First-principles data

diffusion of the pair of substitutional Al and a vacancy on Ti sites along the Σ5 (210)[001] symmetric tilt grain boundary in rock-salt TiN; PBEsol (remark: not checked against measurements); segregation energy relative to the same defect in bulk TiN (negative = favourable): -0.58 eV